[r2SCAN ΔSCF on r2SCAN+rVV10 geometries] hydroxylated monoclinic HfO2(-111), with 2.3 terminal OH and 2.3 bridging OH per nm², N atom (in C12H29N3Ta; bonded to 2 C and Ta) of the adsorbed product of the step O-H* + Ta(NtBu)(NEt2)3 → O-Ta(NtBu)(NEt2)2* + HNEt2, coverage 0.76 per nm² (remark: not checked against measurements; the product may have lower forms): core-level N 1s binding-energy shift (relative to N bonded to 2 C and Ta in gaseous Ta(NtBu)(NEt2)3) = 0.18 eV, initial-state part of the N 1s shift (relative to N bonded to 2 C and Ta in gaseous Ta(NtBu)(NEt2)3) = 1.14 eV, final-state (screening) part of the N 1s shift (relative to N bonded to 2 C and Ta in gaseous Ta(NtBu)(NEt2)3) = -0.96 eV